First-principles data

UTiNb2O10 [Fddd] (300 K) was studied in DFT (r2SCAN), where its lattice thermal conductivity equals 2.7 W/(m K), its isotopically pure lattice thermal conductivity equals 2.7 W/(m K), its lattice thermal conductivity in 100 nm grains equals 2.4 W/(m K), its lattice thermal diffusivity equals 1.2 mm²/s, its isochoric heat capacity equals 2.31 MJ/(m³ K) and its heat capacity weighted anharmonic linewidth percent of frequency equals 4.3. ZrGeSe3S [Cmc21] (at 300 K) was studied in r²SCAN+rVV10, where its lattice thermal conductivity (a) equals 16 W/(m K), its lattice thermal conductivity (b) equals 1.4 W/(m K) and its lattice thermal conductivity (c) equals 4.0 W/(m K). Within DFT (r2SCAN), BaCu2V2O8 [I-42d] (600 K) is found to have a lattice thermal conductivity of 1.3 W/(m K), an isotopically pure lattice thermal conductivity of 1.3 W/(m K), a lattice thermal conductivity in 100 nm grains of 1.2 W/(m K), a lattice thermal diffusivity of 0.43 mm²/s, an isochoric heat capacity of 2.97 MJ/(m³ K) and a heat capacity weighted anharmonic linewidth percent of frequency of 5.4. CaNbSi2O7 [C2] (600 K) was studied in DFT (r2SCAN), where its lattice thermal conductivity equals 2.4 W/(m K), its isotopically pure lattice thermal conductivity equals 2.4 W/(m K), its lattice thermal conductivity in 100 nm grains equals 2.1 W/(m K), its lattice thermal diffusivity equals 0.78 mm²/s, its isochoric heat capacity equals 3.01 MJ/(m³ K) and its heat capacity weighted anharmonic linewidth percent of frequency equals 5.0. MnHf(AsO4)2 [I-4m2] (300 K) was studied in r²SCAN+U, where its lattice thermal conductivity equals 7.1 W/(m K), its isotopically pure lattice thermal conductivity equals 7.1 W/(m K), its lattice thermal conductivity in 100 nm grains equals 5.0 W/(m K), its lattice thermal diffusivity equals 2.7 mm²/s, its isochoric heat capacity equals 2.60 MJ/(m³ K) and its heat capacity weighted anharmonic linewidth percent of frequency equals 1.7. Cu2SnSeS2 [Cmc21] (300 K) was studied in DFT (r2SCAN), where its lattice thermal conductivity (a) equals 4.4 W/(m K), its lattice thermal conductivity (b) equals 5.0 W/(m K) and its lattice thermal conductivity (c) equals 5.4 W/(m K). Within DFT (r2SCAN), LiMgAlF6 [P321] (600 K) is found to have a lattice thermal conductivity of 3.2 W/(m K), an isotopically pure lattice thermal conductivity of 3.3 W/(m K), a lattice thermal conductivity in 100 nm grains of 2.9 W/(m K), a lattice thermal diffusivity of 0.84 mm²/s, an isochoric heat capacity of 3.88 MJ/(m³ K) and a heat capacity weighted anharmonic linewidth percent of frequency of 5.2. LuY7O12 [I212121] (600 K) was studied in DFT (r2SCAN), where its lattice thermal conductivity equals 5.1 W/(m K), its isotopically pure lattice thermal conductivity equals 5.1 W/(m K), its lattice thermal conductivity in 100 nm grains equals 3.4 W/(m K), its lattice thermal diffusivity equals 1.9 mm²/s, its isochoric heat capacity equals 2.64 MJ/(m³ K) and its heat capacity weighted anharmonic linewidth percent of frequency equals 3.0. Within r²SCAN+rVV10, AuAlSe2 [Ibam] (300 K) is found to have a lattice thermal conductivity (a) of 3.9 W/(m K), a lattice thermal conductivity (b) of 1.2 W/(m K) and a lattice thermal conductivity (c) of 6.4 W/(m K). BaMn(PO4)2 [P-3] (600 K) was studied in r²SCAN+U, where its lattice thermal conductivity (a) equals 2.9 W/(m K), its lattice thermal conductivity (b) equals 2.9 W/(m K) and its lattice thermal conductivity (c) equals 1.3 W/(m K). SrW2O6 [C2/m] (300 K) was studied in r²SCAN+U, where its lattice thermal conductivity (a) equals 5.2 W/(m K), its lattice thermal conductivity (b) equals 5.8 W/(m K) and its lattice thermal conductivity (c) equals 3.1 W/(m K). MgGaCrS4 [Imma] (at 300 K) was studied in DFT (r2SCAN), where its lattice thermal conductivity equals 6.9 W/(m K), its isotopically pure lattice thermal conductivity equals 7.0 W/(m K), its lattice thermal conductivity in 100 nm grains equals 3.6 W/(m K), its lattice thermal diffusivity equals 3.6 mm²/s, its isochoric heat capacity equals 1.91 MJ/(m³ K) and its heat capacity weighted anharmonic linewidth percent of frequency equals 1.6.